Computed values

Q: What does DFT-r2SCAN give for SrPd2Ge2 [I4/mmm]?
A: The mean on-site interatomic force constant (IFC) for Sr is 68 N/m, the mean on-site interatomic force constant (IFC) for Pd is 83 N/m and the mean on-site interatomic force constant (IFC) for Ge is 111 N/m.

Q: What does DFT-r2SCAN give for BaCdO2 [Pnma]?
A: The mean on-site interatomic force constant (IFC) for Ba is 106 N/m, the mean on-site interatomic force constant (IFC) for Cd is 130 N/m and the mean on-site interatomic force constant (IFC) for O is 97 N/m.

Task: estimate the DFT-r2SCAN result for GaGeO3 [#162].
Answer: mean on-site interatomic force constant (IFC) for Ga 295 N/m, mean on-site interatomic force constant (IFC) for Ge 451 N/m and mean on-site interatomic force constant (IFC) for O 256 N/m

Task: estimate the r2SCAN+rVV10 result for CdSiSb2 [I-42d].
Answer: mean on-site interatomic force constant (IFC) for Cd 84 N/m, mean on-site interatomic force constant (IFC) for Si 162 N/m and mean on-site interatomic force constant (IFC) for Sb 142 N/m

Task: estimate the DFT-r2SCAN result for Zr4Ni2N [#227].
Answer: mean on-site interatomic force constant (IFC) for Zr 179 N/m, mean on-site interatomic force constant (IFC) for Ni 70 N/m and mean on-site interatomic force constant (IFC) for N 196 N/m

Q: What does r2SCAN+U give for Co2GeO3 [P-1]?
A: The mean on-site interatomic force constant (IFC) for Co is 160 N/m, the mean on-site interatomic force constant (IFC) for Ge is 261 N/m and the mean on-site interatomic force constant (IFC) for O is 182 N/m.

Q: What does r2SCAN+rVV10 give for AgMnInTe3 [#8]?
A: The mean on-site interatomic force constant (IFC) for Ag is 52 N/m, the mean on-site interatomic force constant (IFC) for Mn is 91 N/m, the mean on-site interatomic force constant (IFC) for In is 111 N/m and the mean on-site interatomic force constant (IFC) for Te is 107 N/m.

Q: What does DFT-r2SCAN give for SmPS [#62]?
A: The mean on-site interatomic force constant (IFC) for Sm is 138 N/m, the mean on-site interatomic force constant (IFC) for P is 151 N/m and the mean on-site interatomic force constant (IFC) for S is 120 N/m.